First-principles data

an Au1 I3 Ra2(100) slab (space group P21/m, No. 11) was studied in r2SCAN+rVV10, where its ionization potential equals 5.15 eV.
Ba1 Cu1 Pt4 (space group P-6m2, No. 187) was studied in r2SCAN, where its bulk modulus equals 152 GPa.
Mn3In3HfSbO12 (space group R3) was studied in r2SCAN+U, where its volume equals 12.7 Å³ per atom.
dimorphite (As4S3) (space group Pnma, No. 62) was studied in evGW0, where its calculated band gap equals 3.49 eV.
Within r2SCAN, Li2 Mg30 O39 Zn8 (space group Pmm2, No. 25) is found to have a net moment of 0.00 μB per atom.
Nb3Al2C2 (space group P-6m2) was studied in r2SCAN, where its volume equals 14.7 Å³ per atom.
Ag1 Br3 Pb3 Se4 Si1 (space group P63, No. 173) was studied in HSE06, where its calculated least direct gap equals 2.93 eV, its density equals 5.94 g/cm³ and its energy above competing phases equals 13 meV/atom.
Within r2SCAN+rVV10, Br3 Nb1 (space group Pmmn, No. 59) is found to have a largest atomic moment of 0.59 μB, a magnetisation of 0.00 T and a lead of parallel spins over the best other order of -8 meV per magnetic atom.